First-principles data

Formula	Space group	System	Theory	Remark	Result	experiment
TiSn3O8	C222	-	HSE06 hybrid DFT	-	calculated band gap 4.4 eV	-
NiSi2	Fm-3m	+3.6% biaxial strain in the (111) plane	HSE12s	without LO-TO splitting	highest zone-center phonon 336 cm-1	-
CuInGa4O8	F-43m	-	MACE-MPA-0 (machine-learned potential)	-	Poisson's ratio (Hill average) 0.331; longitudinal speed of sound in a polycrystal 6.065 km/s; transverse speed of sound in a polycrystal 3.047 km/s; elastic Debye temperature 453.0 K	-
ordered In0.25Ga0.75P	Pm	under 1.5 GPa	GFN1-xTB (tight binding)	-	volume 23 Å³/atom	-
Nb3ZrTi2N6	P4/mmm	-	PET-OMat-S (machine-learned potential)	-	shear modulus (Hill average) 116.1 GPa; Young's modulus (Hill average) 302.9 GPa; elastic constant C11 422.7 GPa; elastic constant C12 243.1 GPa; elastic constant C13 128.3 GPa; elastic constant C33 485.5 GPa	-
ordered Sn0.5Ge0.5	P-6m2	uniaxial strain ∥ [0001]: -3%	DFT (PBEsol)	-	calculated band gap 0.0 eV	-
P2S3	Pnma	-	PET-OMat-S+D3(BJ) (machine-learned potential)	-	lowest optical phonon at the zone centre (negative if imaginary) -59.12 cm⁻¹	-
Sr3TaVO8	R3m	-	TM	-	calculated smallest direct gap 3.858 eV	-
AgInSTe	I212121	-	r2SCAN meta-GGA	-	hole mass (harmonic mean over directions) 0.242 m_e; highest zone-centre vibration of the computed cell 289.8 cm⁻¹	-
Pb3GeSi10	R3m	-	MACE-MPA-0 (machine-learned potential)	-	shear modulus (Hill average) 15.55 GPa; Young's modulus (Hill average) 43.08 GPa; elastic constant C11 94.10 GPa; elastic constant C12 41.03 GPa; elastic constant C13 44.20 GPa; elastic constant C33 118.2 GPa	-
BaZnIn3	I4mm	-	vdW-DF2	without LO-TO splitting	highest zone-center phonon 148 cm-1	-
ordered Si0.5Ge0.5	Amm2	-	Tersoff (force field)	-	volume 21 Å³/atom	-
CaYPd2	P4/mmm	-	HSE06 hybrid DFT	-	formation energy -0.9 eV/atom	-
Hf2TiSe3S3	P1	at 4.5 GPa	r²SCAN+D3(BJ)	without LO-TO splitting	highest zone-center phonon 339 cm-1	-
Nb8Ni3Ru	C2/m	-2% biaxial strain parallel to (001)	r2SCAN meta-GGA	-	density of states within about 0.4 eV of the Fermi level 0.947 states/eV per atom; energy relative to the unstrained cell 10.17 meV/atom; mean in-plane stress, positive in tension -5.101 GPa	-
CV2	P-3m1	uniaxial strain ∥ [0001]: +1%	HSE06 hybrid DFT	-	calculated band gap 0.0 eV	unstrained VC0.5 (alloy, orthorhombic, Pbcn): band gap = 0 eV (a metal, no gap)